Q: What does HSE06 hybrid DFT give for an Al–Si defect pair (Al_Si–Si_Hf) in zircon-type hafnium(IV) silicate (remark: Al_Si–Si_Hf can rearrange into a lower defect; the host may rearrange around Al_Si–Si_Hf(+2); the host may rearrange around Si_Hf(+2))?
A: The binding energy of the complex for Fermi energy at the valence band edge (> 0 is attractive) is 0.59 eV.

Task: estimate the HSE06 hybrid DFT result for a Nb–vacancy defect pair (Nb_Hf–V_O) in monoclinic hafnium(IV) oxide (space group P2₁/c, No. 14).
Answer: binding energy of the complex for Nb_Hf¹⁺ + V_O²⁺ ⇌ (Nb_Hf–V_O)³⁺ (> 0 is attractive) -0.35 eV, binding energy of the complex for Nb_Hf¹⁺ + V_O¹⁺ ⇌ (Nb_Hf–V_O)²⁺ (> 0 is attractive) 0.23 eV, binding energy of the complex for Nb_Hf⁰ + V_O¹⁺ ⇌ (Nb_Hf–V_O)¹⁺ (> 0 is attractive) 0.47 eV, binding energy of the complex for Nb_Hf⁰ + V_O⁰ ⇌ (Nb_Hf–V_O)⁰ (> 0 is attractive) 0.62 eV, binding energy of the complex for Nb_Hf¹⁻ + V_O⁰ ⇌ (Nb_Hf–V_O)¹⁻ (> 0 is attractive) 0.53 eV and binding energy of the complex for Nb_Hf¹⁻ + V_O¹⁻ ⇌ (Nb_Hf–V_O)²⁻ (> 0 is attractive) 0.47 eV

Q: What does r2SCAN meta-GGA give for a F–H defect pair (F_O–Hᵢ) in HfZrO₄ (hafnium zirconate) (space group Pc, No. 7) (compositionally ordered alloy)?
A: The binding energy of the complex for F_O¹⁺ + Hᵢ¹⁺ ⇌ (F_O–Hᵢ)²⁺ (> 0 is attractive) is -0.09 eV, the binding energy of the complex for F_O¹⁺ + Hᵢ¹⁻ ⇌ (F_O–Hᵢ)⁰ (> 0 is attractive) is 0.32 eV and the binding energy of the complex for F_O¹⁻ + Hᵢ¹⁻ ⇌ (F_O–Hᵢ)²⁻ (> 0 is attractive) is 0.76 eV.

Task: estimate the HSE06 hybrid DFT result for Sn on Ga's site next to interstitial H in beta-Ga2O3 (space group C2/m).
Answer: binding energy of the complex for Sn_Ga¹⁺ + Hᵢ¹⁺ ⇌ (Sn_Ga–Hᵢ)²⁺ (> 0 is attractive) -0.40 eV and binding energy of the complex for Sn_Ga¹⁺ + Hᵢ¹⁺ + 2 e⁻ ⇌ (Sn_Ga–Hᵢ)⁰ (> 0 is attractive) 0.05 eV

Task: estimate the HSE06 hybrid DFT result for a Bi–C defect pair (Bi_Si–C_Si) in Si (elemental silicon).
Answer: binding energy of the complex for Bi_Si¹⁺ + C_Si⁰ ⇌ (Bi_Si–C_Si)¹⁺ (> 0 is attractive) -0.01 eV, binding energy of the complex for Bi_Si⁰ + C_Si⁰ ⇌ (Bi_Si–C_Si)⁰ (> 0 is attractive) 0.31 eV and binding energy of the complex for Bi_Si⁰ + C_Si⁰ + e⁻ ⇌ (Bi_Si–C_Si)¹⁻ (> 0 is attractive) 0.44 eV

Q: What does r2SCAN meta-GGA give for a C–Cu defect pair (C_O–Cuᵢ) in alpha-quartz silicon(IV) oxide (remark: the host may rearrange around C_O–Cu_i(-3); C_O–Cu_i(-3) may not be converged; the host may rearrange around Cu_i(-1))?
A: The binding energy of the complex for C_O²⁻ + Cuᵢ¹⁻ ⇌ (C_O–Cuᵢ)³⁻ (> 0 is attractive) is 0.28 eV.

Q: What does r2SCAN meta-GGA give for Te on As's site next to Zn on Ga's site in zinc-blende GaAs (space group F-43m)?
A: The binding energy of the complex for Te_As¹⁺ + Zn_Ga¹⁻ ⇌ (Te_As–Zn_Ga)⁰ (> 0 is attractive) is 0.46 eV.

Task: estimate the HSE06 hybrid DFT result for a Nb–vacancy defect pair (Nb_Zr–V_O) in monoclinic zirconium(IV) oxide (space group P2₁/c, No. 14).
Answer: binding energy of the complex for Fermi level at the host's own trapped hole's level (> 0 is attractive) -0.22 eV, binding energy of the complex for Fermi energy at mid-gap (> 0 is attractive) -0.22 eV, binding energy of the complex for Fermi energy at the conduction band edge (> 0 is attractive) 0.30 eV and binding energy of the complex for neutral defects (> 0 is attractive) 0.56 eV

Q: What does HSE06 hybrid DFT give for a F–F defect pair (F_N–Fᵢ) in GaN (gallium mononitride) (remark: F_i can rearrange into a lower defect)?
A: The binding energy of the complex for F_N²⁺ + Fᵢ¹⁻ ⇌ (F_N–Fᵢ)¹⁺ (> 0 is attractive) is 2.83 eV.

Q: What does PBE0 give for Sr on La's site next to interstitial H in hexagonal La2O3 (space group P-3m1)?
A: The binding energy of the complex for Sr_La¹⁻ + Hᵢ¹⁺ ⇌ (Sr_La–Hᵢ)⁰ (> 0 is attractive) is 0.27 eV and the binding energy of the complex for Sr_La¹⁻ + Hᵢ¹⁻ ⇌ (Sr_La–Hᵢ)²⁻ (> 0 is attractive) is -0.08 eV.

Q: What does r2SCAN meta-GGA give for a N–Sc defect pair (N_O–Sc_Mg) in MgO (magnesium monoxide)?
A: The binding energy of the complex for N_O¹⁺ + Sc_Mg¹⁺ ⇌ (N_O–Sc_Mg)²⁺ (> 0 is attractive) is -0.54 eV, the binding energy of the complex for N_O⁰ + Sc_Mg¹⁺ ⇌ (N_O–Sc_Mg)¹⁺ (> 0 is attractive) is 0.09 eV and the binding energy of the complex for N_O¹⁻ + Sc_Mg¹⁺ ⇌ (N_O–Sc_Mg)⁰ (> 0 is attractive) is 1.05 eV.

Q: What does r2SCAN meta-GGA give for a P–Ti defect pair (P_Si–Ti_Si) in 4H-carborundum?
A: The binding energy of the complex for P_Si¹⁺ + Ti_Si⁰ ⇌ (P_Si–Ti_Si)¹⁺ (> 0 is attractive) is 0.03 eV and the binding energy of the complex for P_Si¹⁺ + Ti_Si¹⁻ ⇌ (P_Si–Ti_Si)⁰ (> 0 is attractive) is 0.58 eV.